Simulation summary

[r²SCAN+rVV10//rev-vdW-DF2] Al(N(CH3)2)3 adsorbed on Al-terminated RuAl(100) precovered with 1.9 chd per nm², 1.61 nm² cell, chd: 1,3-cyclohexadiene (remark: the same calculation in rev-vdW-DF2 missed its lab check on clean surfaces): ΔE_ads (negative for stable adsorption) = -1.41 eV, change in E_ads with respect to the pristine surface (positive = less strongly bound) = 1.71 eV
[rev-vdW-DF2] Ir(100) with adsorbed CH3CH2CH3 (remark: this method missed its lab check): ΔE_ads (negative for stable adsorption) = -0.45 eV, formation energy with CH4(g) and H2(g) as reference states = 0.88 eV
[RPBE-D3//r²SCAN+rVV10] Ta(NMe2)5 adsorbed on fluorinated rutile SnO2(110), with 4.7 terminal F and 4.7 bridging F per nm², non-dissociative adsorption, θ = 0.78 nm⁻² (remark: not checked against measurements; its spin isn't that in which it was relaxed; the gap nearly closes, so it's sensitive to the cell and method; depends on the slab's thickness): binding energy to the surface (negative if bound) = -2.28 eV
[rev-vdW-DF2//r²SCAN+rVV10] AsH3 adsorbed on hydroxylated β-Ga2O3(010) with 5.8 terminal OH and 5.8 bridging OH per nm², non-dissociative adsorption, θ = 0.73 nm⁻² (remark: not checked against measurements): binding energy to the surface (negative if bound) = -0.30 eV
[r²SCAN+rVV10//rev-vdW-DF2] CH3CH(CH3)CH3 on Al/Cu-terminated θ-CuAl2(101) (remark: the same calculation in rev-vdW-DF2 missed its lab check): ΔE_ads (negative for stable adsorption) = -0.34 eV, formation energy with CH4(g) and H2(g) as reference states = 1.81 eV
[ωB97M-V//r²SCAN+rVV10] SiH2Cl2 on fluorinated MgO(111) carrying 13.1 bridge-bonded F per nm², non-dissociative adsorption, θ = 1.09 nm⁻² (remark: not checked against measurements): binding energy to the surface (negative if bound) = -0.30 eV
[RPBE//rev-vdW-DF2] Si2Cl6 on Ni/Si-terminated NiSi(111) with preadsorbed Cp (1.9 nm⁻²), periodic surface cell of 1.54 square nanometres (remark: the same calculation in rev-vdW-DF2 missed its lab check on clean surfaces): ΔE_ads (negative for stable adsorption) = 0.47 eV
[optB88-vdW//rev-vdW-DF2] CO adsorbed on a (110) molybdenum surface already carrying 2.3 acetylacetonate groups per square nanometer, 1.75 nm² cell, acac: acetylacetonate (remark: the same calculation in rev-vdW-DF2 missed its lab check on clean surfaces; the layer has a lower arrangement that the search missed): ΔE_ads (negative for stable adsorption) = -1.85 eV
[RPBE//rev-vdW-DF2] CH3 on Si-terminated tetragonal MoSi2(112) with 16.9 preadsorbed Si atoms/nm², periodic surface cell of 1.24 square nanometres (remark: the same calculation in rev-vdW-DF2 missed its lab check on clean surfaces; the surface itself rearranges; the layer rearranges into a lower form than its reference; the layer has a lower arrangement that the search missed): ΔE_ads (negative for stable adsorption) = -2.63 eV
[rev-vdW-DF2//r²SCAN+rVV10] O3 adsorbed on Ge(110), with one H on each top Ge atom, coverage 0.74 per nm², intact (remark: not checked against measurements; the gap nearly closes, so it's sensitive to the cell and method; at best metastable, as a reacted form is lower in r2SCAN+rVV10): binding energy to the surface (negative if bound) = -0.42 eV
[rev-vdW-DF2] N2H4 on the TMM-covered Ru(10-15) surface (2.2 TMM nm⁻²), 1.35 nm² cell, tmm: trimethylenemethane (remark: this method missed its lab check on clean surfaces; the layer rearranges into a lower form than its reference; the layer has a lower arrangement that the search missed; the search may have missed a lower arrangement of the layer): ΔE_ads (negative for stable adsorption) = -1.81 eV
[optB88-vdW//rev-vdW-DF2] adsorbed CH3NCH2 on Al-terminated Al3Ti(110) carrying 11.4 pre-adsorbed C per nm², periodic surface cell of 1.4 square nanometres (remark: the same calculation in rev-vdW-DF2 missed its lab check on clean surfaces; the surface itself rearranges; may include a further rebuilding of the surface): ΔE_ads (negative for stable adsorption) = -2.54 eV, change in E_ads with respect to the pristine surface (positive = less strongly bound) = -1.11 eV
[rev-vdW-DF2] adsorbed SiH3N(CH3)2 on Si-terminated CoSi2(111) carrying 5.4 pre-adsorbed Co per nm², periodic surface cell of 1.12 square nanometres (remark: this method missed its lab check on clean surfaces; an adsorbed state may be short-lived; it may split as it lands): ΔE_ads (negative for stable adsorption) = -2.98 eV
[rev-vdW-DF2] CpH on Al-terminated NiAl(100) (remark: this method missed its lab check): ΔE_ads (negative for stable adsorption) = -2.69 eV, formation energy with CH4(g) and H2(g) as reference states = 3.31 eV
[optB88-vdW//rev-vdW-DF2] SiHCl3 adsorbed on Si-terminated PtSi(011) (axes b < a < c) precovered with 3.8 PF3 per nm², periodic surface cell of 1.58 square nanometres (remark: the same calculation in rev-vdW-DF2 missed its lab check on clean surfaces; the layer has a lower arrangement that the search missed): ΔE_ads (negative for stable adsorption) = -0.67 eV, change in E_ads with respect to the pristine surface (positive = less strongly bound) = -0.18 eV
[rev-vdW-DF2] Rh(acac)(CO)2 adsorbed on Rh(211) precovered with 7.9 NH per nm², 1.78 nm² cell, acac: acetylacetonate (remark: this method missed its lab check on clean surfaces): ΔE_ads (negative for stable adsorption) = -1.83 eV